DFT results

platinum [Fm-3m], solute element Cu at the (111)-oriented free surface, unreconstructed stepped (332) surface, 12.8 Å wide terraces, close-packed B steps with triangular microfacets, one first-layer Pt at the step bottom replaced by Cu every 8.3 Å along the step / DFT-PBEsol / vertical distance above the unrelaxed step edge -2.14 Å / in-plane offset Δx from the unrelaxed step edge in the step-down direction 0.98 Å / closest Cu-Pt contact 2.68 Å
Cu [Fm-3m], solute Mo on the (100) surface, unreconstructed, with the step along [011], on the vicinal (9 -1 1) surface with terraces 11.4 Å wide, one Mo per 7.6 Å of step, with Mo attached to the step as an adatom / DFT-PBEsol / vertical distance above the unrelaxed step edge 0.01 Å / in-plane offset Δx from the unrelaxed step edge in the step-down direction 2.47 Å / closest Mo-Cu contact 2.51 Å
elemental ruthenium [P6_3/mmc], atomic nitrogen adsorbed on the (0001) surface, unreconstructed, with the B step (close-packed, with a triangular microfacet), on the vicinal (01-19) surface with terraces 10.5 Å wide on average, between A and B steps in turn, one N per 8.1 Å of step, with N at the step, bonded to 1 Ru of the terrace, 1 Ru of the step's edge and 2 Ru of the step's foot / DFT-PBEsol / vertical distance above the unrelaxed step edge -0.79 Å / in-plane offset Δx from the unrelaxed step edge in the step-down direction 1.68 Å / closest N-Ru contact 1.95 Å
molybdenum [Im-3m], atomic nitrogen adsorbed on the (110) surface, (5 4 -1) vicinal without reconstruction, 11.5 Å wide terraces separated by steps running along [1-11], step-bound N with bonds to 2 edge Mo and 1 Mo at the bottom of the step, N–N spacing 8.1 Å along the step / DFT-PBEsol / vertical distance above the unrelaxed step edge -0.04 Å / in-plane offset Δx from the unrelaxed step edge in the step-down direction 1.18 Å / closest N-Mo contact 1.94 Å
nickel [Fm-3m], solute element Ag at the (111)-oriented free surface, Ag adatom bound to the {100}-microfaceted (A) step of unreconstructed (557), terrace width 12.0 Å, Ag spacing 7.3 Å along the step / DFT-PBEsol / vertical distance above the unrelaxed step edge 0.17 Å / in-plane offset Δx from the unrelaxed step edge in the step-down direction 2.20 Å / closest Ag-Ni contact 2.58 Å